r2SCAN gives the La-Pd-Pt-Al compound La2PdPt3Al2 [P3m1] a width of the hyperbolic region of 0.00 eV and an average interband ε₂ between 800 and 2500 nm of 36.

r2SCAN gives La2Pd4Au2Ge (lanthanum palladium gold germanide) [I4/mmm] a width of the hyperbolic region of 0.00 eV and an average interband ε₂ between 800 and 2500 nm of 34.

r2SCAN gives O5Sb5Sm9 [P4/n] a width of the hyperbolic region of 0.30 eV and an average interband ε₂ between 800 and 2500 nm of 2.7.

r2SCAN+rVV10 gives Ag4GaTe5 (silver gallium telluride) [I4/m] a width of the hyperbolic region of 0.00 eV and an average interband ε₂ between 800 and 2500 nm of 30.